Computed values

compound; symmetry; case; functional; remark; Pt site-projected magnetic moment inside the PAW augmentation sphere, defect charge +3 [μ_B]
orthorhombic perovskite PbZrO₃; Pbam, orthorhombic; Pt in an interstitial position; r²SCAN; "a lower state may be missing; the spin is unsure"; 0.28